amorphous indium gallium zinc oxide with an atomic ratio of In:Ga:Zn = 3:1:1, O atom (bonded to 4 In; 2.66 Å from the defect) at an O vacancy holding two H (charge 0; as two H on metals; the missing O was bonded to 4 In; nearest metals In at 2.1 Å, In at 2.2 Å, In at 2.4 Å, In at 2.6 Å and In at 3.8 Å) by r2SCAN meta-GGA (remark: not checked against measurements; a learned potential made the glass; the structure isn't a minimum in HSE06; with the core hole its sign may differ) => initial-state O 1s binding-energy shift (relative to its element's mean in the defect-free film) -0.12 eV, initial-state O 1s binding-energy shift (relative to the same atom without the defect) -0.01 eV
adsorbate-free Ta(110), N atom (in H3N2; bonded to 2 H and N, and to Ta of the surface) of the adsorbed product of the step N2H4 → NHNH2* + H* (N2H4 dissociates at a bond to H), coverage 0.81 × 10¹⁴ cm⁻² by r2SCAN ΔSCF on r2SCAN+rVV10 geometries (remark: not checked against measurements; the product may have lower forms) => core-level N 1s binding-energy shift (relative to N bonded to 2 H and N in gaseous N2H4, after adding the adsorbate-free surface's work function) -0.57 eV, initial-state part of the N 1s shift (relative to N bonded to 2 H and N in gaseous N2H4, after adding the adsorbate-free surface's work function) 3.17 eV, final-state (screening) part of the N 1s shift (relative to N bonded to 2 H and N in gaseous N2H4, after adding the adsorbate-free surface's work function) -3.74 eV